Computed values

Crystal, Space group, System, Method, Remark, Result
fluorine-terminated m-HfO2(001) with a bridging F density of 7.6 nm⁻², -, "surface Hf atom (bonded to 4 O and 2 F, and to F of the adsorbate; 1.5 Å below the adsorbate-free surface's top heavy atom) beside reacted NF3 (split into NO (with O from the slab, with no bond to the surface) and 3 × F (on Hf)), coverage 0.95 per nm²", r²SCAN+rVV10, "one of several forms of this termination; the surface is metastable, as it has a lower form; other products may be lower", d_min(Hf–O) 1.99 Å; maximum bond distance r_max(Hf–O) 2.25 Å; d_min(Hf–F) 2.10 Å; maximum bond distance r_max(Hf–F) 2.15 Å; length of the Hf-F bond to the adsorbed species 2.12 Å
niobium nitride (NbN), P-6m2, "antimony-for-niobium substitution, rich limits set by the pure elements or spontaneous vacancies, ignoring other compounds", optB86b-vdW on r²SCAN geometries, not checked against measurements, heat of solution of bulk antimony at the Nb-rich limit 5.46 eV; heat of solution of bulk antimony at the N-rich limit 2.79 eV